Calculated properties

PBEsol+D3 predicts that CdZn3S2Te2 (Cm, No. 8) has a theoretical gap between filled and empty levels of 0.118 eV. N12 gives a (110)-oriented surface of Hf4PdCu intermetallic (P4/mmm, No. 123) (9.0 Å film) a work function of 3.5 eV. PET-MAD-S 1.6+D3(BJ) (machine-learned potential) gives a neutral Te-on-S antisite in Cd3ZnSTe3 (Amm2) (32-atom cell, from the pure elements) a formation energy of 0.2 eV. HSE06 hybrid DFT predicts that Pb2PdCl6 (lead palladium chloride) (P21/c, No. 14) has a theoretical smallest direct gap of 3.170 eV. r2SCAN meta-GGA gives a (010)-oriented surface of SrMgZn2F8 (strontium magnesium zinc fluoride) (Cmmm, No. 65) (7.0 Å film) a surface energy of 0.4 J/m². GGA-PBEsol gives Hg substituting for Ag (site 1 of 2) in Ag3F8 (P21/c) (8.33% Hg) a density of states within about 0.4 eV of the Fermi level of 0.304 states/eV per atom. N12 gives a (100)-oriented surface of Ti2Co3Al intermetallic (Cmmm, No. 65) (8.2 Å film) (remark: doubtful: it includes the strain energy of another functional's geometry) a surface energy of 2.2 J/m². r2SCAN meta-GGA gives a (10-10)-oriented surface of Mg3Y3Ir2Au intermetallic (P-62m, No. 189) (6.4 Å film) a mean distance to the nearest neighbour of 2.712 Å, a distance between the film's outermost nuclei of 5.129 Å and a shortest distance between two atoms of 2.641 Å. DFT-LDA predicts that La2YGaN (lanthanum yttrium gallium nitride) (P4/mmm, No. 123) has a density of states within about 0.4 eV of the Fermi level of 0.504 states/eV per atom. HSE06 hybrid DFT gives a (100)-oriented surface of MgMnCu2S4 (magnesium manganese copper sulfide) (I-42m, No. 121) (8.0 Å film) (remark: doubtful: it includes the strain energy of another functional's geometry) a surface energy of 0.8 J/m². HSE06 hybrid DFT predicts that W substituting for Pt in PtSe2 (R-3m) (1 in 8) (remark: doubtful: a missing or small moment may come from starting with too little spin, or none) has a theoretical gap between filled and empty levels of 0.000 eV. r2SCAN meta-GGA gives niobium-site molybdenum (Mo_Nb) in L21 NbRu2Al (1 in 8) a substitution energy of 1.5 eV. TASK gives a neutral titanium-on-indium antisite (Ti_In) in Ti3Au2In intermetallic (P4/mmm, No. 123) (24-atom cell) (remark: doubtful) a net spin moment of the cell of 19.36 μB. r2SCAN meta-GGA predicts that MgSc3Ni2 intermetallic (P4/mmm, No. 123) has a formation energy of -0.4 eV per atom. r2SCAN meta-GGA gives a neutral mercury monovacancy (V_Hg) in BaSrHgSn intermetallic (F-43m, No. 216) (32-atom cell) a mean outward shift of the defect site's first shell of neighbours of 0.014 Å and a largest shift of a host atom of 0.033 Å. r2SCAN+SOC predicts that Au substituting for Cu in HfCu2 (P6/mmm) (1 in 24) has a density of states within about 0.4 eV of the Fermi level of 0.519 states/eV per atom.